Computed values

GGA-PBEsol predicts that a (110)-oriented double perovskite Cs2AgInF6 surface (film thickness 9.6 Å) has a γ_surf of 0.30 J/m2.

GGA-PBE predicts that the neutral O vacancy (V_O) (4-fold site) in tetragonal ZrNbO4 (space group P-4m2, No. 115) (24-atom supercell, elemental reference states) (remark: doubtful: it includes the strain energy of another functional's geometry) has a ΔEf of 4.26 eV.